Computed values

## tetragonal ordered Hf0.25Zr0.75O2 in I-42m, neutral Zr_i, 24-atom cell, from the pure elements
revTPSS results
remark: doubtful: it includes the strain energy of another functional's geometry
E_form: 2.27 eV

## GaAl5N6 in Cm, neutral N vacancy (site 3 of 6), 36-atom cell, from the pure elements
r2SCAN meta-GGA results
E_form: 6.63 eV

## trigonal ordered SnS1.25Se0.75 in P3m1, neutral V_S (site 1 of 5), 36-atom cell, from the pure elements
MACE-MPA-0+D3(BJ) (machine-learned potential) results
E_form: 1.70 eV

## HfTa2C3 in Immm, neutral Hf vacancy, 30-atom cell, from the pure elements
PET-MAD-S 1.6 (machine-learned potential) results
E_form: 5.59 eV

## hexagonal TaW2MoS8 (tantalum tungsten molybdenum sulfide) in P-6m2, neutral V_S (site 3 of 4), 36-atom cell, from the pure elements
SevenNet-l3i5 (machine-learned potential) results
remark: doubtful: it includes the strain energy of another functional's geometry
E_form: 2.64 eV

## trigonal TaMoSe2Te2 in P3m1, neutral H_i, 24-atom cell, from the pure elements
rev-vdW-DF2 results
E_form: -0.84 eV

## platinum, neutral N_i, 27-atom cell, from the pure elements
r2SCAN meta-GGA results
E_form: 2.35 eV

## rhombohedral HfTaC2 (hafnium tantalum carbide) in R-3m, neutral V_Ta, 32-atom cell, from the pure elements
r2SCAN meta-GGA results
E_form: 5.60 eV

## trigonal SnSi5C4Ge2 in P3m1, neutral V_Si (site 3 of 5), 36-atom cell, from the pure elements
SevenNet-0 (machine-learned potential) results
E_form: -0.20 eV

## hexagonal SrPd5 intermetallic in P6/mmm, neutral V_Pd (8-fold site), 36-atom cell, Pd-rich
DFT-LDA results
E_form: 1.69 eV

## cubic Laves phase SrPt2, neutral V_Sr, 24-atom cell, Pt-rich
GGA-PBEsol results
E_form: -0.18 eV

## cubic Li2AgSn intermetallic in F-43m, neutral V_Ag, 32-atom cell, from the pure elements
SCAN results
remark: doubtful: it includes the strain energy of another functional's geometry
E_form: 1.49 eV

## hexagonal YAuSn intermetallic in P6_3mc, neutral V_Au, 36-atom cell, from the pure elements
r2SCAN meta-GGA results
E_form: 1.56 eV

## triclinic BiSbSeTe2 in P1, neutral Sb_Bi (next to 4 Se and 2 Te), 30-atom cell, from the pure elements
GGA-PBE results
remark: doubtful: it includes the strain energy of another functional's geometry
E_form: 0.27 eV

## tetragonal ordered PbS0.8Te0.2 in I4/m, neutral V_Pb (next to 4 S and 2 Te), 30-atom cell, from the pure elements
rVV10 results
remark: doubtful: it includes the strain energy of another functional's geometry
E_form: 1.44 eV

## monoclinic HfSi3O8 in C2/m, neutral V_Si (site 2 of 2), 24-atom cell, from the pure elements
GGA-PBE results
remark: doubtful: it includes the strain energy of another functional's geometry
E_form: 13.19 eV

## hexagonal ordered W0.5Mo0.5Ru3 in P-6m2, neutral V_Ru (site 2 of 2), 24-atom cell, from the pure elements
GGA-PBEsol results
E_form: 3.00 eV

## cubic NaBaCeAsO6 in F-43m, neutral Ce_Ba, 40-atom cell, from the pure elements
GGA-PBEsol results
E_form: -0.18 eV

## trigonal B3N2P in P3m1, neutral V_B (next to 3 N), 24-atom cell, from the pure elements
optB86b-vdW results
remark: doubtful: it includes the strain energy of another functional's geometry
E_form: 3.05 eV

## triclinic Mg2CdZnO4 (magnesium cadmium zinc oxide) in P1, neutral V_Zn (site 1 of 2), 32-atom cell, from the pure elements
MACE-MPA-0+D3(BJ) (machine-learned potential) results
E_form: 5.11 eV

## SrCuSb in P63/mmc, neutral Sr vacancy, 24-atom cell, from the pure elements
DFT-LDA results
remark: doubtful: it includes the strain energy of another functional's geometry
E_form: 4.29 eV

## trigonal molybdenum phosphide in P3m1, neutral V_Mo, 36-atom cell, P-rich
PET-MAD-S 1.6 (machine-learned potential) results
E_form: 0.36 eV

## orthorhombic barium titanate, neutral V_Ti, 30-atom cell, from the pure elements
GGA-PBEsol results
E_form: 14.53 eV

## HfO2 in Pca21, neutral O vacancy (3-fold site), 24-atom cell, O-rich
GGA-PBEsol results
E_form: 6.46 eV